First-principles data

Br4 Cu1 In1 (space group P3m1) was studied in LDA, where its volume equals 23.8 Å³/atom.
Within PBEsol, As3 Ga1 In2 (space group Imm2) (on the lattice of In2GaSb3) is found to have a lowest optical phonon at the zone centre (negative if imaginary) of 58.19 cm⁻¹.
LiBGeO4 (space group I-4) (-2.4% biaxial strain in the (001) plane) was studied in SevenNet-0 (machine-learned potential), where its energy relative to the unstrained cell equals 4.525 meV/atom and its mean in-plane stress, positive in tension equals -2.888 GPa.
A two-dimensional crystal of Cd1 Se2 Sn1 was studied in r²SCAN+D3(BJ), where its electron effective mass equals 0.32 m_e.